| crystal | case | method | remark | result |
|---|---|---|---|---|
| β-Si₃N₄(0001) (NH₂: 6.0 nm⁻², NH: 6.0 nm⁻²) | band of the antisymmetric N-H stretch of hydrogen-bonded NH2 bonded to Hf and Si (mixed with the N-H stretch of weakly hydrogen-bonded NH2 bonded to Hf and Si; one mode per cell) at the reacting site after the step N-H* + HfI4 → N-HfI3* + HI, lateral cell size 1.5 nm² | r2SCAN+rVV10 | not checked against measurements; the product may have lower forms | infrared intensity (per cell, field normal to the surface) 3.4 km/mol |
| SiO₂(101) (α-cristobalite, 4.9 single silanols/nm²) | band of the Hf-Cl stretch of Cl bonded to Hf (one mode per cell) at the reacting site after the step O-HfCl3* + H2O → O-HfCl2(OH)* + HCl (earlier: HfCl4 binds at O-H and loses Cl as HCl), lateral cell size 1.6 nm² | rev-vdW-DF2 | not checked against measurements; the product may have lower forms; less sure, as it couples to atoms that were held | infrared intensity (per cell, field normal to the surface) 29 km/mol |
| OH–Si(111) with one OH on every atop site | band of the O-H stretch of OH bonded to Si (5 modes per cell) at the reacting site before the step O-H* + SiMe3(NMe2) → O-SiMe3* + HNMe2, lateral cell size 1.2 nm² | PBEsol | not checked against measurements; an idealized termination; rough, from few k-points | infrared intensity (per cell, summed over both in-plane directions) 310 km/mol |
| HfO₂(1̄11) (monoclinic, hydroxylated, terminal OH 2.3/nm², bridging OH 2.3/nm²) | band of the bend of OH bonded to two Hf (the 3rd highest in wavenumber of 4 such; one mode per cell) at the reacting site after the step O-H* + SiCl4 → O-SiCl3* + HCl, lateral cell size 1.3 nm² | PBEsol | not checked against measurements; the product may have lower forms; less sure, as it couples to atoms that were held | infrared intensity (per cell, field normal to the surface) 19 km/mol |
| hydroxylated α-Al₂O₃(0001) with a bridging OH density of 15.3 nm⁻² | band of the bend of OH bonded to two Al (the 3rd highest in wavenumber of 4 such; 2 modes per cell) at the reacting site before the step Ru(chd)(CO)3 → Ru(chd)(CO)2* + CO (chd = 1,3-cyclohexadiene), lateral cell size 1.4 nm² | PBEsol | not checked against measurements; less sure, as it couples to atoms that were held; rough, from few k-points | infrared intensity (per cell, summed over both in-plane directions) 240 km/mol |
| clean Si₀.₇₅Ge₀.₂₅(001)-2×1 | band of the symmetric Si-H stretch of SiH3 bonded to Si (one mode per cell) at the reacting site after the step SiH4(g) → SiH3* + H* (at the two atoms of one dimer (bare Si and bare Si)), lateral cell size 2.4 nm² | rev-vdW-DF2 | not checked against measurements; the product may have lower forms | infrared intensity (per cell, field normal to the surface) 4.1 km/mol |
| adsorbate-free Ir(111) | band of the wag of CH2 bonded to C and Ir (mixed with the rock of CH3 bonded to C; one mode per cell) at the reacting site after the step ZnEt2 → ZnEt* + Et*, lateral cell size 1.0 nm² | PBEsol | not checked against measurements; the product may have lower forms | infrared intensity (per cell, field normal to the surface) 23 km/mol |
| adsorbate-free Mo(110) | band of the in-plane vibration of H bonded to three Mo (mixed with the up-and-down vibration of H bonded to three Mo; the 3rd highest in wavenumber of 3 such; one mode per cell) at the reacting site after the step SiH2* → SiH* + H* (earlier: SiH4 dissociates at its bond to H, then the fragment gives H to the face), lateral cell size 1.1 nm² | PBEsol | not checked against measurements; the product may have lower forms | infrared intensity (per cell, field normal to the surface) 0.4 km/mol |
| adsorbate-free Ru(0001) | band of the antisymmetric Ru-N stretch of NH2 bonded to two Ru (2 modes per cell) at the reacting site after the step N2H4 → NH2* + NH2* (N2H4 dissociates at its N-N bond), lateral cell size 1.0 nm² | r2SCAN+rVV10 | not checked against measurements; the product may have lower forms | infrared intensity (per cell, field normal to the surface) 0.0 km/mol |
| H/Ge(100)-(2×1) at 1 ML coverage (one H on each dimerized Ge) | band of the C-H stretch of CH3 bonded to N (the higher in wavenumber of 2 such; one mode per cell) at the reacting site after the step Ge-H* + Hf(NEtMe)4 → Ge-NEtMe* + HfH(NEtMe)3, lateral cell size 1.3 nm² | PBEsol | not checked against measurements; the product may have lower forms | infrared intensity (per cell, field normal to the surface) 21 km/mol |
| adsorbate-free Rh(111) | band of the rock of CH3 bonded to Al and Rh (the lower in wavenumber of 2 such; one mode per cell) at the reacting site before the step Cl* + AlMe2* → AlMe2Cl (earlier: AlMe2Cl monomer dissociates at its bond to Cl), lateral cell size 1.0 nm² | r2SCAN+rVV10 | not checked against measurements | infrared intensity (per cell, field normal to the surface) 0.9 km/mol |
| OH-terminated amorphous InGaZnO₄ (6.9 OH nm⁻²) | band of the symmetric C-H stretch of CH2 bonded to C and O (3 modes per cell) at the reacting site after the step O-H* + Si(OEt)4 → O-Si(OEt)3* + EtOH, lateral cell size 1.2 nm² | r2SCAN+rVV10 | not checked against measurements; one small patch, and a learned potential made the glass; the product may have lower forms | infrared intensity (per cell, field normal to the surface) 19 km/mol |
| adsorbate-free W(110) | band of the C-H stretch of CH bonded to two C and two W (mixed with the C-H stretch of CH bonded to two C and W; one mode per cell) at the reacting site after the step aniline → NHPh* + H* (aniline dissociates at a bond to H), lateral cell size 1.1 nm² | PBEsol | not checked against measurements; the product may have lower forms | infrared intensity (per cell, field normal to the surface) 0.0 km/mol |
| adsorbate-free Al(111) | band of the symmetric Si-C stretch of CH3 bonded to Si (one mode per cell) at the reacting site after the step SiMe3(NMe2) → SiMe3* + NMe2*, lateral cell size 1.1 nm² | rev-vdW-DF2 | not checked against measurements; the product may have lower forms | infrared intensity (per cell, field normal to the surface) 7.9 km/mol |
| fluorinated hexagonal La2O3(0001), with 15.0 F per nm² | band of the La-F stretch of F bonded to three La (mixed with the symmetric La-F stretch of F bonded to two La; antisymmetric La-F stretch of F bonded to three La; one mode per cell), 1.2 nm² cell | r2SCAN+rVV10 | not checked against measurements; one of several forms of this termination; less sure, as it couples to atoms that were held | infrared intensity (per cell, field normal to the surface) 33 km/mol |